Calculated properties

a-InGaZnO₄ (cooling rate 3 K/ps), H atom (neighbours Zn at 1.82 Å (which has 4 O), In at 2.01 Å (5 O), In at 2.37 Å (5 O); nearest O at 2.34 and 2.50 Å) at interstitial H (charge -1; as H on metal; nearest metals Zn at 1.8 Å, In at 2.0 Å, In at 2.4 Å, Ga at 2.7 Å and Ga at 2.7 Å) by LAK on r2SCAN geometries (remark: such values missed their lab check, which had only other elements; a learned potential made the glass; usually not the lowest form at this charge) → nuclear quadrupole coupling constant C_Q of ²H 0.037 MHz, electric-field-gradient (EFG) asymmetry η 0.24